* pristine (-111) facet of m-HfO₂, surface Hf atom (bonded to 6 O, and to N of the adsorbate; 0.8 Å below the adsorbate-free surface's top heavy atom) beside the adsorbed product of the step SiH2(NEt2)2 → SiH2(NEt2)* + NEt2*, surface coverage 0.76 nm⁻²: PBEsol ΔSCF on r2SCAN+rVV10 geometries (remark: its lab check passed, but had no case like this; its calibration, in a metal, may not carry over; the product may have lower forms; less sure for a transition metal in a compound) Hf 4f7/2 BE (vs. E_vac of the adsorbate-free surface, one-point calibration to experiment) 20.90 eV